First-principles data

[HSE06@PBE] GaSe, sheet, under -0.8% of biaxial strain in its plane: ionization potential = 6.24 eV
[GGA-PBE] GeSi5N8 (space group I-4), neutral N vacancy (next to 1 Ge and 2 Si), 28-atom cell, from the pure elements (remark: doubtful: it includes the strain energy of another functional's geometry): formation energy = 3.69 eV
[GGA-PBE] B2CoFe (space group Pmn21, No. 31), (100)-oriented surface, t_film = 7.5 Å: net magnetic moment = 0.29 μB per atom
[revTPSS] dolomite CaMgC2O6 (space group R-3) (remark: doubtful: it includes the strain energy of another functional's geometry): formation energy = -2.17 eV per atom [expt.: formation enthalpy -2326.3 kJ/mol (298.15 K)]
[PET-OMat-S (machine-learned potential)] C7Si6Sn (space group R3m, No. 160): bulk modulus = 186 GPa
[PBEsol+D3(BJ)] Al2InSb3 (space group Cm, No. 8), neutral antisite Al on the In sublattice (AlIn), 30-atom cell, chemical potentials of the pure elements (remark: doubtful: it includes the strain energy of another functional's geometry): formation energy = 0.04 eV
[PBEsol+D3(BJ)] cotunnite-type barium dihydride, (001)-oriented surface, t_film = 11.6 Å (remark: doubtful: it includes the strain energy of another functional's geometry): surface energy = 0.73 J/m²
[DFT-LDA] tetragonal tungsten silicide, (001)-oriented surface, t_film = 11.7 Å (remark: doubtful: it includes the strain energy of another functional's geometry): surface energy = 2.86 J/m²